DFT results

- w-boron nitride: WC (remark: doubtful: it includes the strain energy of another functional's geometry) enthalpy of formation -1.57 eV atom⁻¹ [experimental value: formation enthalpy = -262 kJ/mol, or -1.36 eV/atom (w-BN (wurtzitic), 298 K, derived from measured w-BN to h-BN transformation enthalpy, differential scanning calorimetry)]
- Sr2MgReO6 [Fm-3m]: r2SCAN meta-GGA enthalpy of formation -2.72 eV atom⁻¹
- ordered CdS0.875Se0.125 [P3m1]: MACE-MPA-0 (machine-learned potential) enthalpy of formation -0.64 eV atom⁻¹
- Co2 Nb1 Ru1 [Pmm2]: DFT (PBEsol) enthalpy of formation -0.17 eV atom⁻¹
- ordered Mg0.4Cd0.2Zn0.4Se [Imm2]: r²SCAN+D3(BJ)-ATM enthalpy of formation -1.06 eV atom⁻¹
- Ge1 Sc2 Se1 Te3, isolated sheet: AM05 (remark: doubtful: it includes the strain energy of another functional's geometry) enthalpy of formation -0.94 eV atom⁻¹
- Hf1 Ta3 [P-6m2]: DFT-LDA enthalpy of formation 0.30 eV atom⁻¹
- ordered In0.625Ga0.375S [C2]: DFT (PBE) (remark: doubtful: it includes the strain energy of another functional's geometry) enthalpy of formation -0.45 eV atom⁻¹
- MnAs [P63/mmc], started as wurtzite: DFT-LDA (remark: not the ground state) enthalpy of formation 0.22 eV atom⁻¹ [experimental value: formation enthalpy = -13.7 kcal/mol (298 K)]
- Al1 Eu1 Ge2 Pt1 [Imm2]: MACE-MPA-0 (machine-learned potential) enthalpy of formation -0.76 eV atom⁻¹
- Al2 Ge2 Se5 [P-3m1]: DFT-LDA (remark: doubtful: it includes the strain energy of another functional's geometry) enthalpy of formation -0.53 eV atom⁻¹
- ordered PbHf0.5Ti0.5O3 [Fm-3m]: rSCAN (remark: doubtful: it includes the strain energy of another functional's geometry) enthalpy of formation -2.62 eV atom⁻¹
- BaCd3S4 [Pm-3m]: DFT (PBE) enthalpy of formation -0.70 eV atom⁻¹
- ordered Hf0.5Zr0.5O2 [P21/m]: DFT-LDA enthalpy of formation -3.93 eV atom⁻¹
- Ag1 As1 F4 [Cmmm]: DFT (PBEsol) enthalpy of formation -1.54 eV atom⁻¹
- Hf1 In2 O6 Zn1 [P-6m2]: DFT (PBE) enthalpy of formation -1.91 eV atom⁻¹